Calculated properties

Calculations on a surface In atom (bonded to 5 O; 1.5 Å below the adsorbate-free surface's top heavy atom) beside the adsorbed product of the step O-InMe2* + H2O2 → O-InMe(OMe)* + H2O (earlier: InMe3 binds at O-H and loses Me as CH4) on hydroxylated bixbyite In2O3(111), with 3.4 bridging OH per nm² (coverage 0.56 per nm²) with r²SCAN+rVV10 (remark: the product may have lower forms) yield an In-O bond length (min) of 2.09 Å and a maximum bond distance r_max(In–O) of 2.28 Å.